Q: What does rev-vdW-DF2//r²SCAN+rVV10 give for the reaction OH* + BuPO3H2 → O2P(OH)Bu* + H2O (BuPO3H2 = butylphosphonic acid) on amorphous TiO₂ with 4.1 OH per 100 Å² of surface (simulation cell cross-section 1.46 nm²) (remark: not checked against measurements; one patch of a glass that a learned potential made; other bonds change too; the path is probably at a poor site)?
A: The ΔE_rxn (separated reactants → adsorbed products) is -1.53 eV, the reaction energy including product desorption, relative to the separated reactants is -1.26 eV and the reaction energy for desorption of the gaseous product is 0.27 eV.

Q: What does rev-vdW-DF2//r²SCAN+rVV10 give for the reaction SiHCl3(g) → SiCl3* + H* (dissociative adsorption) at neighbouring atoms of two dimers in one row (bare Si and bare Si) on clean Si(001)-(2×1) (periodic surface cell, 2.36 nm²) (remark: not checked against measurements; the path was followed in a higher electronic state)?
A: The reaction energy from separated reactants to product is -2.02 eV.

Q: What does r²SCAN+rVV10//rev-vdW-DF2 give for the reaction CCHCHCHCC* → CHCHCHCC* + C* on Mo/N-terminated β-Mo2N(001) (remark: not checked against measurements)?
A: The reaction energy for separately adsorbed reactants and products is -0.79 eV.

Task: estimate the r²SCAN+rVV10//rev-vdW-DF2 result for CH_ad → C_ad + H_ad on the (321) surface of Mo (remark: not checked against measurements).
Answer: reaction energy for separately adsorbed reactants and products -0.26 eV

Q: What does RPBE//rev-vdW-DF2 give for the elementary step SiCl₂CH₃* + * → SiClCH₃* + Cl* on CoSi₂(111) with Si termination (remark: not checked against measurements)?
A: The reaction energy for separately adsorbed reactants and products is 0.02 eV.

Q: What does r²SCAN+rVV10//rev-vdW-DF2 give for dissociation of adsorbed IrF₃ into adsorbed IrF₂ and an adsorbed F atom on Si-terminated IrSi(011) (axes b < a < c) (remark: this method puts whole depositions too far uphill)?
A: The reaction energy for separately adsorbed reactants and products is -0.96 eV.

Q: What does optB88-vdW//rev-vdW-DF2 give for the reaction HMe-amd* → Me-amd* + H* on Co/Si-terminated CoSi(100) (HMe-amd: N,N'-dimethylacetamidine, Me-amd: N,N'-dimethylacetamidinate) (remark: not checked against measurements)?
A: The reaction energy for separately adsorbed reactants and products is -0.51 eV.

Task: estimate the RPBE//r²SCAN+rVV10 result for the reaction Cl* + H* → HCl(g) (recombinative desorption) with one atom from each of two neighbouring top atoms that aren't dimerised (GeH-Cl and GeH-H) on otherwise H-passivated Ge(001)-2×1 surface (periodic surface cell, 2.56 nm²) (remark: not checked against measurements).
Answer: ΔE_rxn (separated products) 0.13 eV, ΔE_r to the adsorbed product state, prior to desorption 0.19 eV and energy cost of desorbing the gaseous product from the surface -0.07 eV